First-principles data

## Na2TaNbO6 (space group P4/mmm), -3% biaxial strain in the (001) plane, other dimensions held
GGA-PBE results
energy difference ΔE with respect to the unstrained lattice: 39.11 meV per atom
average in-plane normal stress (+ tensile, − compressive): -17.76 GPa

## V2CO (space group R-3m), +2% biaxial strain in the (0001) plane
WC results
total density of states (TDOS) at EF: 0.556 states/eV per atom
mean carrier speed at the Fermi energy: 3.794 10⁵ m/s

## TaVO5 (space group P2/m), at 10 GPa
GGA-PBEsol results
calculated band gap Eg: 1.15 eV

## FeSi-type cobalt monosilicide, -1.5% biaxial strain in the (001) plane
GFN1-xTB (tight binding) results
volume per atom: 11.3 Å3/atom